{"formula": "an O vacancy near the interface of SiO2 on Si0.5Ge0.5(001) strained to Si", "case": "5.7 Å into the amorphous SiO2 from interface 1, total charge 0, reaction: Si-Si + a free H atom → Si• + H-Si, or a bridge of H", "xc": "LC-ωPBE + transition-state theory with a kT/h prefactor", "remark": "one path at one site in one model; not checked against measurements", "base-10 logarithm of the reverse rate constant (s⁻¹) including zero-point energy at 125 °C": -14.0, "base-10 logarithm of the reverse rate constant (s⁻¹) including zero-point energy at 400 °C": -2.8}
{"formula": "SiO2 on (001) silicon", "case": "Si dangling bond (backed by three Si, a centre of the Pb family) near the interface, 0.9 Å into the Si from interface 1, total charge 0, reaction: Si• + H2 → Si-H + H", "xc": "r²SCAN + transition-state theory with a kT/h prefactor", "remark": "one path at one site in one model; the released atom ends up bonded, not free; the products have a lower arrangement; the same calculation in HSE06 missed its lab check", "base-10 logarithm of the reverse rate constant (s⁻¹) including zero-point energy at 125 °C": 10.8, "base-10 logarithm of the reverse rate constant (s⁻¹) including zero-point energy at 400 °C": 11.9}